Computed values

Calculations on the reaction AsH2C(CH3)3(g) → AsHC(CH3)3* + H* (dissociative adsorption; AsHC(CH3)3 goes to the In atom and H to the P atom) at two top atoms that surface each other across a trough (bare In and bare P) on clean InP(110) (1.47 nm² cell) with r²SCAN+rVV10 yield a saddle-point distance R(As···In) of the bond formed in the reaction of 2.68 Å, a saddle-point distance R(H···P) of the bond formed in the reaction of 1.64 Å, a saddle-point distance R(As···H) of the bond broken in the reaction of 1.92 Å and a transition-state ν_imag (lower bound) of 455 cm^-1.